DFT results

| crystal | symmetry | case | measured | theory | remark | VBM depth below vacuum [eV] |
|---|---|---|---|---|---|---|
| sodium silver cobalt oxide NaAgCo2O4 | C2/m | (010) surface, 5.7 Å film | - | DFT (PBEsol) | - | 3.75 |
| HfSSe | - | atomically thin sheet | - | WC | - | 5.83 |
| Pt2S3Te | - | atomically thin sheet | - | PBE+D3(BJ) | doubtful | 5.15 |
| thortveitite-type Mg2As2O7(110) surface | - | 10.2 Å film | - | revTPSS | doubtful: the cells may differ in a second way, such as a distortion that only some of them made, so their differences needn't come from the stated change | 7.71 |
| indium aluminum nitride InAlN2 | P3m1 | (11-20) surface, 6.6 Å film | - | DFT (PBEsol) | - | 5.50 |
| lead selenide PbSe | - | (001) surface slab, about 9 Å thick | - | HSE06 hybrid DFT | - | 4.85 |
| KAg3Se2 | C2/m | (110) surface, 12.7 Å film | - | SCAN | - | 4.99 |
| cerium iron silicide CeFeSi | P4/nmm | (100) surface, 4.0 Å film | - | DFT (PBEsol) | - | 3.28 |
| cadmium sulfide CdS | P6_3/mmc | (10-10) surface, 6.6 Å film | CdS (P63mc): ionisation energy 7.21 eV | DFT-LDA | - | 5.82 |
| NaBiSSe(11-20) surface | R3m | 8.2 Å film | - | AM05 | - | 4.63 |
| CdCl2 | R-3m | sheet, 1 layer | - | HSE06@PBE | - | 8.93 |
| Ge2SeTe(010) surface | Cm | 4.0 Å film | - | DFT-LDA | - | 5.09 |